First-principles data

Ca2SiTeSe3 [Amm2, no. 38]
functional: HSE06
computed bandgap energy: 0.44 eV

NaAuI3 [C2/m, no. 12]
functional: PBEsol
computed bandgap energy: 0.39 eV

SrAu2Ge2 [P4/nmm, no. 129]
functional: HSE12s
computed bandgap energy: 0.00 eV

Rb2TcBr2I4 [C2/m], (001) surface, 18.9 Å film
functional: PBEsol
computed bandgap energy: 0.00 eV

half-Heusler LiZnAs [F-43m], (110) surface, 4.2 Å film
functional: HSE06
computed bandgap energy: 2.08 eV
measured: bulk LiZnAs (F-43m): band gap 1.51 eV

PdTeSe [P21/m], (010) surface, 9.8 Å film
functional: HSE06
computed bandgap energy: 0.00 eV

SnO2 [Pnma]
functional: HSE06
computed bandgap energy: 3.27 eV
measured: SnO2 (rutile, P42/mnm): band gap 3.6 eV (single crystal)

Co2RuNiCu3 [Fmm2, no. 42]
functional: r2SCAN+rVV10
computed bandgap energy: 0.00 eV

NaLi2Rh3S6 [R-3, no. 148]
functional: HSE06
computed bandgap energy: 2.11 eV

YNi4GaAl2(11-20) surface [R-3m, no. 166], d_slab = 10.0 Å
functional: HISS
computed bandgap energy: 0.00 eV

MnAuZn2(100) surface [I-4m2, no. 119], d_slab = 6.0 Å
functional: vdW-DF2
computed bandgap energy: 0.00 eV

In2PAs [Cm], (010) surface, 8.5 Å film
functional: r2SCAN
computed bandgap energy: 1.38 eV

FeBi2(101) surface [I4/mcm, no. 140], d_slab = 10.9 Å
functional: HSE12
computed bandgap energy: 0.00 eV

WGeAs(010) surface [C2/m, no. 12], d_slab = 9.8 Å
functional: r2SCAN
computed bandgap energy: 0.00 eV

Rb2OsO4(101) surface [I-42m, no. 121], d_slab = 5.1 Å
functional: sX-LDA
computed bandgap energy: 2.10 eV

LiNbO3-type MgTiO3(11-20) surface, d_slab = 5.1 Å
functional: HSE06
computed bandgap energy: 5.05 eV
measured: bulk MgTiO3 (geikielite, R-3): band gap 3.7 eV